[MACE-MPA-0 (machine-learned potential)] InGaO₃ II, Be substituting for In, site fraction 1/6: substitution energy = 0.65 eV
[LDA] dilithium peroxide (P4₂/mnm), K substituting for Li, site fraction 1/16 (remark: doubtful: it includes the strain energy of another functional's geometry): substitution energy = 1.48 eV
[SevenNet-0 (machine-learned potential)] Ta₂CrB₆ (P6/mmm), C substituting for B (site 1 of 2), site fraction 1/24: substitution energy = 1.95 eV
[HSE06] SrPtIn (P31m), Pb substituting for In, 1 in 9: substitution energy = 0.20 eV
[LDA] Ag₄Al₅ (C2/m), Pb substituting for Ag (next to 5 Ag and 7 Al), site fraction 1/12 (remark: doubtful: it includes the strain energy of another functional's geometry): substitution energy = 1.23 eV
[r²SCAN+D3(BJ)+SOC] hafnium triselenide (P2₁/m), W substituting for Se (site 1 of 3), site fraction 1/24 (remark: doubtful: it includes the strain energy of another functional's geometry): substitution energy = 1.99 eV
[SOGGA11] La₂Pd₃ZnGe₄ (C222), In substituting for Ge (site 2 of 3), site fraction 1/12 (remark: doubtful: it includes the strain energy of another functional's geometry): substitution energy = 0.46 eV
[PET-OMat-S (machine-learned potential)] L21 NbRu₂Al, Ti substituting for Al, site fraction 1/8: substitution energy = 0.51 eV
[vdW-DF] Ca₂BiSbO₆ (R3), Sn substituting for Bi, site fraction 1/4 (remark: doubtful: it includes the strain energy of another functional's geometry): substitution energy = 0.20 eV
[MACE-MPA-0 (machine-learned potential)] ZrTiMoCu (F4̄3m), Ta substituting for Ti, site fraction 1/8: substitution energy = 0.24 eV
[PBEsol] dimagnesium silicide (Pnma), Ge substituting for Si, site fraction 1/16: substitution energy = -0.38 eV
[r²SCAN+D3(BJ)-ATM] ScIn₂S₄ (Imma), Sn substituting for In (4-fold site), site fraction 1/8: substitution energy = 0.55 eV